Relaxed structures from a DFT study of N on As's site at the As core of the perfect 60° dislocation in GaAs (F-43m)

They can include metastable forms and reference structures, such as a clean host or a free molecule. Learned potentials proposed many of the starting structures, and made any amorphous part.

The defect in the dipole's cell (As287Ga288N, charge -1, net moment 1 μB), relaxed in r2SCAN:
576
Lattice="18.9511 -19.7375 -0.8986 22.6495 19.7375 0.508 0 0 16.0337" pbc="T T T"
As 24.82 -0.43 -0.226
As 23.004 -3.71 0.01
Ga 11.841 -3.23 0.008
Ga 18.253 -2.89 -0.044
Ga 25.314 -2.869 0.012
Ga 23.176 -6.173 0.14
As 16 -3.779 0.057
As 20.65 -16.858 0.208
Ga 23.029 -16.026 0.207
As 23.19 -13.559 0.236
As 25.607 -10.278 0.232
Ga 20.926 -9.453 0.222
As 20.869 -6.993 0.161
As 27.958 -6.921 0.207
Ga 16.25 -6.205 0.229
As 30.342 -3.436 0.185
Ga 16.124 -16.024 0.266
As 16.273 -13.567 0.324
Ga 25.555 -12.769 0.255
Ga 18.579 -12.736 0.264
As 18.621 -10.281 0.265
Ga 14.042 -9.417 0.346
Ga 27.953 -9.44 0.274
As 13.964 -6.974 0.316
Ga 30.302 -5.988 0.279
As 11.208 -0.898 0.3
As 11.785 -10.28 0.511
Ga 32.886 -2.736 0.496
Ga 9.469 -6.388 0.603
As 7.161 -7.056 0.723
As 9.593 -4.019 0.672
As 40.444 -0.431 0.66
As 33.521 -0.315 0.724
Ga 35.928 0.445 0.682
As 36.467 2.872 0.835
Ga 5.187 -2.852 0.88
Ga 1.214 0.443 1.046
Ga 32.136 3.971 1.009
Ga 34.444 7.049 0.957
As 5.736 -0.434 1.068
Ga 8.165 0.327 1.064
As 8.823 2.744 1.142
As 32.132 6.363 1.063
As 29.899 3.117 1.162
Ga 29.819 10.277 1.163
Ga 11.352 3.46 1.288
As 11.314 6.005 1.259
Ga 13.654 6.919 1.335
Ga 27.562 7.077 1.251
As 13.66 9.441 1.281
As 27.525 9.496 1.262
Ga 25.338 13.592 1.344
Ga 25.445 3.739 1.416
As 18.405 6.147 1.415
As 25.314 6.185 1.358
Ga 20.711 6.979 1.41
As 20.672 9.442 1.382
Ga 16.005 10.269 1.353
Ga 22.976 10.281 1.356
As 23.034 12.74 1.384
As 16.069 12.758 1.357
Ga 18.43 13.557 1.399
As 25.52 16.044 1.424
As 16.251 2.829 1.475
As 23.208 2.856 1.51
Ga 18.553 3.681 1.5
As 18.636 16.022 1.458
Ga 21.011 16.868 1.467
As 14.441 -0.552 1.561
Ga 16.665 0.38 1.68
Ga 23.612 0.415 1.735
As 21.354 -0.444 1.753
As 28.274 -0.355 1.778
As 19.465 -3.718 1.995
Ga 21.755 -2.888 1.97
Ga 30.28 0.892 2.04
As 26.599 -3.656 2.059
Ga 14.923 -2.945 2.084
Ga 28.95 -2.767 2.12
Ga 19.54 -16.021 2.221
Ga 22.04 -12.735 2.242
As 22.091 -10.27 2.229
Ga 24.423 -9.455 2.227
As 17.411 -7.015 2.227
As 24.386 -6.979 2.161
Ga 19.685 -6.169 2.152
Ga 26.714 -6.136 2.186
As 17.204 -16.874 2.256
As 19.709 -13.562 2.261
Ga 15.17 -12.697 2.331
As 15.177 -10.252 2.345
As 29.12 -10.317 2.299
Ga 17.475 -9.458 2.273
As 31.48 -6.887 2.314
As 12.734 -3.864 2.252
Ga 12.884 -6.262 2.394
Ga 10.639 -9.518 2.54
Ga 33.859 -6.12 2.457
As 34.027 -3.638 2.506
As 10.622 -7.124 2.584
Ga 36.466 -2.861 2.571
Ga 8.56 -3.101 2.729
As 36.99 -0.429 2.676
Ga 39.368 0.426 2.675
Ga 6.09 -6.2 2.751
As 6.235 -3.769 2.827
Ga 32.576 0.725 2.768
Ga 35.462 3.791 2.859
As 35.538 6.217 2.94
As 2.291 -0.412 3.044
As 33.171 3.085 2.98
As 9.094 -0.726 3.081
Ga 4.67 0.438 3.073
As 5.21 2.866 3.108
Ga 7.656 3.618 3.145
Ga 30.994 7.115 3.093
As 30.966 9.516 3.147
Ga 28.762 3.905 3.183
As 7.762 6.11 3.166
As 28.715 6.314 3.239
Ga 10.14 6.892 3.244
As 12.674 2.707 3.322
Ga 12.491 10.321 3.265
Ga 26.402 10.312 3.283
As 26.44 12.749 3.329
Ga 13.168 0.24 3.45
As 26.597 2.911 3.426
Ga 14.991 3.638 3.436
As 14.882 6.123 3.365
As 21.885 6.159 3.419
Ga 17.209 6.966 3.406
Ga 24.165 7.008 3.366
As 17.184 9.443 3.367
As 24.12 9.459 3.351
Ga 19.513 10.265 3.386
As 19.579 12.731 3.402
Ga 21.908 13.568 3.398
Ga 24.449 16.893 3.444
As 19.766 2.857 3.529
Ga 22.041 3.702 3.5
As 22.113 16.027 3.464
As 17.896 -0.445 3.727
Ga 20.155 0.409 3.719
Ga 27.042 0.492 3.73
As 24.815 -0.433 3.782
As 22.99 -3.71 4.008
Ga 18.324 -2.881 4.003
Ga 25.303 -2.872 4.014
Ga 23.173 -6.172 4.147
As 16.09 -3.756 4.104
As 20.649 -16.857 4.219
Ga 23.029 -16.028 4.218
As 23.19 -13.561 4.247
As 25.606 -10.279 4.242
Ga 20.921 -9.45 4.228
As 20.865 -6.989 4.166
As 27.956 -6.921 4.216
Ga 16.263 -6.196 4.232
As 30.339 -3.436 4.194
Ga 16.121 -16.018 4.269
As 16.268 -13.559 4.323
Ga 25.555 -12.771 4.267
Ga 18.577 -12.737 4.272
As 18.617 -10.283 4.272
Ga 27.953 -9.44 4.284
Ga 30.301 -5.989 4.288
Ga 11.662 -3.029 4.345
Ga 14.064 -9.472 4.388
As 14.006 -7.051 4.391
As 11.166 -0.656 4.397
As 11.785 -10.291 4.518
Ga 32.884 -2.735 4.504
Ga 9.485 -6.376 4.615
As 7.171 -7.05 4.731
As 9.495 -3.993 4.732
As 40.445 -0.428 4.672
As 33.52 -0.314 4.732
Ga 35.927 0.446 4.69
As 36.466 2.873 4.842
Ga 5.223 -2.86 4.864
Ga 32.134 3.965 5.019
Ga 34.442 7.041 4.969
As 5.734 -0.442 5.078
Ga 8.157 0.319 5.067
Ga 1.218 0.443 5.057
As 8.831 2.736 5.149
As 32.129 6.355 5.072
As 29.897 3.111 5.171
Ga 29.816 10.28 5.173
Ga 11.362 3.449 5.288
As 11.318 6.001 5.267
Ga 13.654 6.924 5.346
Ga 27.562 7.078 5.26
As 13.661 9.445 5.291
As 27.524 9.498 5.273
Ga 25.345 13.593 5.35
Ga 25.447 3.739 5.426
As 18.408 6.153 5.424
As 25.314 6.187 5.367
Ga 20.715 6.983 5.418
As 20.675 9.445 5.39
Ga 16.006 10.272 5.363
Ga 22.98 10.284 5.364
As 23.039 12.742 5.391
As 16.07 12.76 5.367
Ga 18.431 13.56 5.41
As 25.545 16.043 5.42
As 16.256 2.836 5.482
As 23.21 2.859 5.52
Ga 18.557 3.687 5.509
As 18.639 16.024 5.47
Ga 21.015 16.87 5.481
As 14.458 -0.541 5.572
Ga 16.683 0.389 5.689
Ga 23.614 0.418 5.745
As 21.358 -0.442 5.763
As 28.271 -0.357 5.786
As 19.508 -3.717 6.033
Ga 21.785 -2.884 5.994
As 26.59 -3.657 6.066
Ga 14.93 -2.93 6.092
Ga 28.944 -2.769 6.127
Ga 30.278 0.887 6.051
Ga 19.537 -16.019 6.23
Ga 22.036 -12.733 6.25
As 22.087 -10.266 6.236
Ga 24.419 -9.454 6.234
As 17.417 -7.014 6.235
As 24.383 -6.978 6.168
Ga 19.694 -6.17 6.166
Ga 26.711 -6.135 6.194
As 17.198 -16.864 6.265
As 19.706 -13.56 6.271
As 29.12 -10.321 6.307
Ga 17.479 -9.459 6.284
As 31.479 -6.888 6.322
Ga 15.177 -12.722 6.352
As 15.194 -10.288 6.38
Ga 12.869 -6.251 6.412
As 12.742 -3.839 6.388
Ga 10.641 -9.523 6.544
Ga 33.858 -6.121 6.466
As 34.026 -3.637 6.515
As 10.618 -7.125 6.597
Ga 36.463 -2.86 6.579
As 36.988 -0.427 6.685
Ga 39.364 0.433 6.682
Ga 6.088 -6.207 6.761
Ga 8.493 -3.095 6.79
Ga 32.574 0.721 6.778
As 6.188 -3.776 6.859
Ga 35.46 3.787 6.869
As 33.17 3.081 6.99
As 35.538 6.211 6.951
As 9.073 -0.73 7.107
As 2.297 -0.414 7.055
Ga 4.678 0.428 7.089
As 5.212 2.858 7.117
Ga 30.993 7.114 7.101
Ga 7.66 3.606 7.153
Ga 28.762 3.905 7.191
As 7.764 6.101 7.176
As 28.714 6.314 7.248
As 30.966 9.516 7.155
As 12.673 2.703 7.331
Ga 10.142 6.886 7.252
Ga 12.49 10.32 7.275
Ga 26.397 10.309 7.293
As 26.437 12.745 7.338
As 26.597 2.911 7.436
Ga 14.99 3.636 7.444
As 14.881 6.121 7.373
As 21.883 6.158 7.428
Ga 17.209 6.966 7.415
Ga 24.163 7.006 7.376
As 17.185 9.443 7.376
As 24.116 9.457 7.361
Ga 19.514 10.265 7.394
As 19.582 12.731 7.41
Ga 21.913 13.569 7.405
Ga 24.477 16.889 7.449
Ga 13.164 0.236 7.457
As 19.765 2.856 7.538
Ga 22.039 3.701 7.509
As 22.131 16.027 7.47
As 17.898 -0.448 7.739
Ga 20.156 0.408 7.729
Ga 27.042 0.492 7.74
As 24.815 -0.433 7.793
As 22.996 -3.709 8.035
Ga 18.327 -2.883 8.022
Ga 25.307 -2.872 8.032
As 16.091 -3.757 8.115
As 20.649 -16.858 8.224
Ga 23.028 -16.028 8.223
As 25.606 -10.28 8.248
Ga 20.922 -9.45 8.24
As 20.868 -6.99 8.18
As 27.956 -6.922 8.223
Ga 16.265 -6.195 8.239
Ga 23.175 -6.172 8.158
As 30.339 -3.437 8.2
Ga 16.121 -16.019 8.288
As 23.189 -13.561 8.252
Ga 25.555 -12.772 8.271
Ga 18.576 -12.735 8.284
As 18.617 -10.281 8.286
Ga 27.952 -9.44 8.291
Ga 30.3 -5.988 8.296
As 16.268 -13.56 8.351
Ga 14.064 -9.471 8.401
As 14.007 -7.05 8.398
As 11.156 -0.644 8.415
As 11.784 -10.289 8.526
Ga 11.657 -3.018 8.469
Ga 32.883 -2.736 8.513
Ga 9.485 -6.382 8.634
As 7.17 -7.053 8.741
As 40.443 -0.428 8.675
As 33.52 -0.315 8.742
Ga 35.927 0.446 8.7
As 9.49 -4.001 8.756
Ga 5.222 -2.865 8.909
As 36.465 2.873 8.854
Ga 32.135 3.966 9.027
Ga 34.442 7.043 8.977
As 5.74 -0.447 9.099
Ga 8.174 0.302 9.113
Ga 1.214 0.443 9.062
As 32.13 6.356 9.08
As 8.829 2.726 9.165
As 29.898 3.112 9.18
Ga 29.816 10.278 9.182
Ga 11.357 3.436 9.298
As 11.317 5.992 9.277
Ga 27.561 7.076 9.269
As 13.66 9.44 9.299
As 27.523 9.496 9.281
Ga 25.445 3.737 9.436
As 18.405 6.146 9.433
As 25.312 6.185 9.377
Ga 13.651 6.917 9.355
Ga 20.711 6.979 9.428
As 20.673 9.441 9.399
Ga 16.004 10.269 9.372
Ga 22.978 10.281 9.374
As 23.037 12.739 9.4
As 16.07 12.758 9.375
Ga 18.43 13.558 9.416
Ga 25.343 13.59 9.36
As 25.544 16.04 9.445
As 16.248 2.827 9.491
As 23.207 2.856 9.53
Ga 18.55 3.679 9.518
As 18.638 16.023 9.473
Ga 21.015 16.869 9.48
As 14.447 -0.562 9.584
Ga 16.669 0.378 9.695
As 21.354 -0.445 9.775
As 28.274 -0.358 9.795
Ga 23.612 0.415 9.756
Ga 21.766 -2.887 10.014
As 19.48 -3.717 10.065
As 26.599 -3.657 10.077
Ga 14.926 -2.954 10.112
Ga 28.949 -2.768 10.137
Ga 30.279 0.889 10.059
Ga 19.539 -16.021 10.238
As 22.091 -10.269 10.244
Ga 24.422 -9.455 10.242
As 17.415 -7.01 10.246
As 24.386 -6.979 10.178
Ga 19.692 -6.169 10.177
Ga 26.714 -6.136 10.203
As 17.203 -16.875 10.274
As 19.709 -13.562 10.278
Ga 22.039 -12.734 10.257
As 29.119 -10.321 10.314
Ga 17.476 -9.453 10.296
As 31.479 -6.888 10.33
Ga 15.171 -12.698 10.372
As 15.181 -10.254 10.412
Ga 12.88 -6.251 10.422
Ga 33.858 -6.121 10.474
As 12.741 -3.848 10.5
As 34.027 -3.638 10.522
Ga 10.639 -9.517 10.552
As 10.622 -7.121 10.615
Ga 36.465 -2.861 10.585
As 36.989 -0.43 10.693
Ga 39.366 0.426 10.69
Ga 6.086 -6.208 10.77
Ga 8.552 -3.12 10.84
Ga 32.575 0.724 10.788
As 6.229 -3.781 10.89
Ga 35.461 3.791 10.879
As 33.17 3.085 11
As 35.538 6.217 10.962
As 9.129 -0.766 11.139
As 2.286 -0.414 11.061
Ga 4.665 0.433 11.093
As 5.208 2.861 11.124
Ga 30.995 7.115 11.109
Ga 7.656 3.61 11.16
Ga 28.763 3.906 11.2
As 7.762 6.104 11.182
As 30.967 9.517 11.164
As 12.656 2.668 11.342
As 28.716 6.314 11.257
Ga 10.14 6.887 11.257
Ga 12.489 10.319 11.282
Ga 26.399 10.307 11.303
As 26.435 12.743 11.348
As 26.599 2.911 11.444
As 14.873 6.102 11.382
As 21.88 6.153 11.437
Ga 17.2 6.952 11.424
Ga 24.161 7.003 11.386
As 17.18 9.433 11.385
As 24.117 9.454 11.37
Ga 19.508 10.258 11.403
As 19.577 12.726 11.418
Ga 21.906 13.565 11.413
Ga 13.151 0.193 11.478
As 19.757 2.846 11.547
Ga 14.972 3.609 11.454
Ga 22.033 3.695 11.519
As 22.113 16.025 11.476
Ga 24.45 16.89 11.455
As 17.883 -0.458 11.746
Ga 20.146 0.399 11.74
Ga 27.044 0.493 11.748
As 24.818 -0.434 11.801
As 23.004 -3.712 12.039
Ga 25.313 -2.872 12.038
Ga 18.274 -2.889 12.058
As 20.649 -16.858 12.234
Ga 23.028 -16.025 12.231
Ga 20.925 -9.453 12.246
As 20.869 -6.993 12.188
As 27.958 -6.921 12.232
Ga 16.258 -6.181 12.241
Ga 23.176 -6.174 12.167
As 16.016 -3.751 12.18
As 30.341 -3.436 12.21
Ga 16.123 -16.025 12.291
As 23.19 -13.559 12.261
Ga 25.554 -12.768 12.278
Ga 18.579 -12.736 12.291
As 18.621 -10.282 12.291
As 25.607 -10.278 12.256
Ga 27.953 -9.44 12.299
Ga 30.302 -5.988 12.304
As 16.274 -13.568 12.35
Ga 14.047 -9.416 12.44
As 11.787 -10.277 12.534
As 13.983 -6.973 12.452
Ga 32.885 -2.736 12.52
As 11.208 -0.735 12.496
Ga 9.471 -6.392 12.654
Ga 11.791 -3.155 12.722
As 40.442 -0.431 12.686
As 33.521 -0.315 12.75
Ga 35.928 0.445 12.707
As 7.16 -7.056 12.752
As 9.541 -4.015 12.826
Ga 5.192 -2.858 12.896
As 36.466 2.872 12.861
Ga 32.137 3.973 13.038
Ga 34.446 7.051 12.988
As 5.735 -0.444 13.094
Ga 8.173 0.297 13.095
Ga 1.212 0.443 13.072
As 32.134 6.365 13.09
As 8.823 2.724 13.169
As 29.9 3.119 13.19
Ga 29.819 10.276 13.194
Ga 11.345 3.438 13.298
As 11.314 5.993 13.282
Ga 27.563 7.077 13.278
As 13.659 9.439 13.306
As 27.525 9.495 13.292
Ga 25.447 3.738 13.443
As 18.392 6.122 13.44
As 25.314 6.185 13.385
Ga 13.649 6.915 13.36
Ga 20.7 6.964 13.435
As 20.666 9.43 13.406
Ga 16.003 10.267 13.379
Ga 22.971 10.274 13.381
As 23.03 12.734 13.407
As 16.069 12.756 13.382
Ga 18.429 13.556 13.425
Ga 25.335 13.588 13.366
As 25.522 16.039 13.442
As 16.219 2.772 13.5
As 23.209 2.856 13.537
Ga 18.526 3.647 13.526
As 18.635 16.021 13.483
Ga 21.01 16.868 13.492
As 14.386 -0.63 13.622
Ga 16.633 0.306 13.71
As 21.357 -0.446 13.78
As 28.275 -0.355 13.803
Ga 23.614 0.416 13.762
Ga 21.779 -2.886 14.013
As 19.501 -3.725 14.05
As 26.6 -3.656 14.085
Ga 14.602 -3.082 14.144
Ga 28.951 -2.766 14.146
Ga 30.28 0.894 14.067
Ga 19.539 -16.02 14.246
As 24.387 -6.979 14.186
Ga 19.688 -6.178 14.183
Ga 26.715 -6.135 14.212
As 17.203 -16.874 14.282
As 19.71 -13.562 14.287
Ga 22.04 -12.734 14.266
As 22.092 -10.269 14.254
As 29.12 -10.32 14.322
Ga 17.482 -9.451 14.3
Ga 24.423 -9.455 14.251
As 17.409 -7.008 14.25
As 31.479 -6.888 14.338
N 12.785 -3.895 14.345
Ga 15.176 -12.716 14.368
As 15.194 -10.277 14.396
Ga 12.857 -5.902 14.403
Ga 33.858 -6.121 14.482
As 34.026 -3.638 14.531
Ga 10.687 -9.463 14.561
As 10.681 -7.045 14.617
Ga 36.463 -2.861 14.595
As 36.989 -0.43 14.701
Ga 39.365 0.426 14.699
Ga 6.072 -6.215 14.78
Ga 8.452 -3.121 14.83
Ga 32.576 0.723 14.795
As 6.155 -3.786 14.883
Ga 35.462 3.788 14.886
As 33.172 3.084 15.007
As 35.54 6.214 14.968
As 9.071 -0.76 15.128
As 2.291 -0.414 15.069
Ga 4.67 0.436 15.095
As 5.209 2.865 15.131
Ga 31.013 7.146 15.118
Ga 7.655 3.616 15.163
Ga 28.77 3.921 15.208
As 7.761 6.108 15.189
As 31.002 9.557 15.172
As 28.73 6.333 15.265
Ga 10.139 6.888 15.263
Ga 12.49 10.319 15.289
Ga 26.393 10.303 15.309
As 12.649 2.706 15.353
As 14.875 6.107 15.387
As 21.879 6.151 15.444
Ga 17.203 6.955 15.43
Ga 24.158 7.001 15.392
As 17.181 9.434 15.392
As 24.112 9.452 15.377
Ga 19.51 10.259 15.41
As 19.577 12.726 15.426
As 26.424 12.739 15.355
Ga 21.907 13.565 15.422
Ga 13.122 0.256 15.484
As 26.605 2.92 15.452
Ga 14.982 3.617 15.461
Ga 22.033 3.694 15.524
As 22.114 16.024 15.486
Ga 24.453 16.891 15.464
As 19.757 2.844 15.553
Ga 20.148 0.398 15.743
As 17.885 -0.455 15.755
Ga 27.047 0.499 15.756
